Simulation summary

According to HSE06 hybrid DFT, the (110) ScAuZnAl surface [F-43m, #216] (film 4.5 angstroms in thickness) (remark: doubtful: it includes the strain energy of another functional's geometry) has an E_surf of 1.18 J/m^2. At the rigid-ion Morse (force field) level, the (10-11) surface of ilmenite-type ZnTiO3 [R-3] (4.2 Å film) (remark: doubtful) shows an E_surf of 0.99 J/m^2. At the r2SCAN+rVV10 level, the (11-20) surface of CoAuIn3 [P3m1] (6.7 Å film) shows an E_surf of 1.10 J/m^2. At the GGA-PBEsol level, the (010) PbGe2F6 surface [C2/m, #12] (film 10.4 angstroms in thickness) shows an E_surf of 0.04 J/m^2. According to HSE06 hybrid DFT, the (110) monoclinic GdNbO4 surface (film 4.8 angstroms in thickness) (remark: doubtful: it includes the strain energy of another functional's geometry) has an E_surf of 1.00 J/m^2. At the PET-OMAD-S (machine-learned potential) level, the (100) surface of Rb2MgClBr3 [Immm] (10.0 Å film) shows an E_surf of 0.18 J/m^2. According to vdW-DF2, the (101) La5PtZn4 surface [P4/mmm, #123] (film 14.5 angstroms in thickness) (remark: doubtful: it includes the strain energy of another functional's geometry) has an E_surf of 0.91 J/m^2. At the r2SCAN meta-GGA level, the (10-10) hexagonal Laves phase LuRe2 surface (film 13.8 angstroms in thickness) shows an E_surf of 2.49 J/m^2.